{"compound": "AuNa3Te2", "space_group": "I4132", "method": "PBEsol+D3", "calculated band gap [eV]": 2.0}
{"compound": "C4H4N8O2", "space_group": "P21/c", "system": "under 4.5 GPa pressure", "method": "r2SCAN+D4", "calculated band gap [eV]": 2.2}
{"compound": "C6F8O4", "space_group": "P-1", "system": "uniaxial [100] strain of -1.5%", "method": "r2SCAN+D3(BJ)", "calculated band gap [eV]": 3.3}
{"compound": "Ag2BaGaSe4", "space_group": "I-42m", "method": "DFT-HSE06", "calculated band gap [eV]": 0.0}
{"compound": "Lu4O12RhSc2", "space_group": "P1", "method": "DFT-PBEsol", "remark": "doubtful: the gap is so narrow that the bands may be crossed or inverted", "calculated band gap [eV]": 0.1}
{"compound": "Al2B2Co3", "space_group": "Cmmm", "method": "PBEsol+SOC", "calculated band gap [eV]": 0.0}
{"compound": "CuHfPSi", "space_group": "P4/nmm", "method": "DFT-HSE06", "calculated band gap [eV]": 0.0}
{"compound": "C14H22Cl2Cu2N4O2", "space_group": "P-1", "system": "under 4 GPa pressure", "method": "DD-RSH-CAM", "calculated band gap [eV]": 2.4}
{"compound": "full-Heusler Co2GaZr", "space_group": "Fm-3m", "system": "+1% (001) biaxial strain", "method": "rMS-RPBEl", "calculated band gap [eV]": 0.0}
{"compound": "Ni6Pd2SbSn3", "space_group": "Pmm2", "method": "PBEsol+DMFT", "calculated band gap [eV]": 0.0}
{"compound": "ordered In0.5Ga0.5P0.25Sb0.75", "space_group": "R-3m", "method": "DFT-PBEsol", "calculated band gap [eV]": 0.0}
{"compound": "PtRu3", "space_group": "Imm2", "method": "MS-PBEl", "calculated band gap [eV]": 0.0}